| crystal | space group | system | theory | substitution energy [eV] |
|---|---|---|---|---|
| TaMoS3Se | R3m | Te replacing Se (Te_{Se}), on 1 of 4 sublattice sites | rVV10 | 0.68 |